DFT results

HSE06, with r2SCAN's spin-orbit correction predicts that ZnGaAsS (No. 160) has a computed absorber band gap in the cell of 1.88 eV. HSE06, with r2SCAN's spin-orbit correction gives MgHgTe<sub>2</sub> (No. 31) a computed absorber band gap in the cell of 1.17 eV.